Computed values

Calculations on a single molybdenum atom adsorbed on the Mo/Si-terminated (110) facet of C11b-structured MoSi2 (unreconstructed surface) with PBEsol + transition-state theory with r2SCAN vibrations (remark: the same calculation in r2SCAN missed its lab check on pure metals' adatoms; its lowest form is Mo on Si's site plus Si adatom; this ideal face wouldn't be stable in equilibrium; may not be converged with the cell's size) yield a log10 of the surface mass-transport diffusivity δD in cm³/s at 100 °C (across [-110], stoichiometric crystal) of -60.5, a log10 of the surface mass-transport diffusivity δD in cm³/s at 300 °C (across [-110], stoichiometric crystal) of -42.8 and a log10 of the surface mass-transport diffusivity δD in cm³/s at 400 °C (across [-110], stoichiometric crystal) of -37.9.